First-principles data

We ran RPBE//rev-vdW-DF2 on the Si2H6 adsorbate on the silicon-terminated (111) face of NiSi2 already covered by 15.6 additional silicon atoms per square nanometer (1.15 nm² cell) (remark: the same calculation in rev-vdW-DF2 missed its lab check on clean surfaces) and found that its energy of adsorption (negative = exothermic) is 0.27 eV and its ΔΔE_ads vs. clean surface (positive = weaker binding) is 0.07 eV.

We ran rev-vdW-DF2 on AlH2(Me-amd) adsorbed on Al-terminated NiAl(100) (Me-amd: N,N'-dimethylacetamidinate) (remark: this method missed its lab check) and found that its energy of adsorption (negative = exothermic) is -3.70 eV and its formation energy relative to Al(s), CH4(g), NH3(g) and H2(g) is 0.41 eV.

When SiHCl3 adsorbed on Si-terminated tetragonal WSi2(112) precovered with 6.4 Br per nm² (1.24 nm² cell) is calculated with RPBE//rev-vdW-DF2 (remark: the same calculation in rev-vdW-DF2 missed its lab check on clean surfaces; the surface itself rearranges; the layer has a lower arrangement that the search missed), the energy of adsorption (negative = exothermic) is 0.22 eV and the ΔΔE_ads vs. clean surface (positive = weaker binding) is -0.01 eV.

When CoCp2 adsorbed on Si(100)-(2×1), with one NH2 and one H on each dimer, and every NH2 on the same side of the row (coverage 0.85 per nm², intact) is calculated with RPBE-D3//r2SCAN+rVV10 (remark: not checked against measurements), the adsorption energy, defined as E(adsorbate/surface) − E(surface) − E(free adsorbate) is -0.59 eV.

We ran RPBE//rev-vdW-DF2 on CH3CH2I adsorbed on Ir(111) precovered with 3.1 acac per nm² (1.61 nm² cell, acac: acetylacetonate) (remark: the same calculation in rev-vdW-DF2 missed its lab check on clean surfaces; the layer has a lower arrangement that the search missed; the search may have missed a lower arrangement of the layer) and found that its energy of adsorption (negative = exothermic) is 0.12 eV.

We ran RPBE//rev-vdW-DF2 on SiH3Cl adsorbed on Ru/Si-terminated CsCl-type RuSi(110) precovered with 3.1 PF3 per nm² (0.97 nm² cell) (remark: the same calculation in rev-vdW-DF2 missed its lab check on clean surfaces; it may split as it lands) and found that its energy of adsorption (negative = exothermic) is -0.30 eV.

When MoCl5 adsorbed on Si-terminated Mo3Si(110) precovered with 3.0 N(CH3)2 per nm² (1.35 nm² cell) is calculated with optB88-vdW//rev-vdW-DF2 (remark: the same calculation in rev-vdW-DF2 missed its lab check on clean surfaces; the layer rearranges into a higher form than its reference, and a lower one may exist), the energy of adsorption (negative = exothermic) is -3.19 eV.

When Si2H6 on the clean rutile TiO2(110) surface (coverage 0.87 per nm², intact) is calculated with RPBE-D3//r2SCAN+rVV10 (remark: not checked against measurements; depends on the slab's thickness; at best metastable, as a reacted form is lower in r2SCAN+rVV10), the adsorption energy, defined as E(adsorbate/surface) − E(surface) − E(free adsorbate) is -0.66 eV.

We ran rev-vdW-DF2//r2SCAN+rVV10 on RuCp2 adsorbed on bare amorphous HfO2 (coverage 0.84 per nm², intact) (remark: not checked against measurements; one small patch, and a learned potential made the glass) and found that its adsorption energy, defined as E(adsorbate/surface) − E(surface) − E(free adsorbate) is -0.94 eV.

When chd adsorbed on Ru(0001) precovered with 3.1 Me-amd per nm² (1.59 nm² cell, Me-amd: N,N'-dimethylacetamidinate, chd: 1,3-cyclohexadiene) is calculated with rev-vdW-DF2 (remark: this method missed its lab check on clean surfaces), the energy of adsorption (negative = exothermic) is -0.43 eV.

We ran rev-vdW-DF2 on SiH2Cl2 adsorbed on Ni/Si-terminated NiSi(111) precovered with 7.8 Ni per nm² (1.16 nm² cell) (remark: this method missed its lab check on clean surfaces; a pose with a barely broken bond is lower; an adsorbed state may be short-lived; it may split as it lands) and found that its energy of adsorption (negative = exothermic) is -1.81 eV.

When HF adsorbed on Si-terminated IrSi(011) (axes b < a < c) with 10.2 F per nm² adsorbed beforehand (1.57 nm² cell) is calculated with rev-vdW-DF2 (remark: this method missed its lab check on clean surfaces; the surface itself rearranges; the layer rearranges into a lower form than its reference; an adsorbed state may be short-lived; the layer has a lower arrangement that the search missed; the search may have missed a lower arrangement of the layer; may include a further rebuilding of the surface), the energy of adsorption (negative = exothermic) is -0.27 eV and the ΔΔE_ads vs. clean surface (positive = weaker binding) is 0.06 eV.